Simulation summary

With r²SCAN+rVV10, we obtain for bcc Na(110) on top of cubic LuPd(110) a work of interfacial separation of 1.02 J m⁻², a shortest interatomic distance across the interface of 2.89 angstrom and a contact potential of -0.539 eV.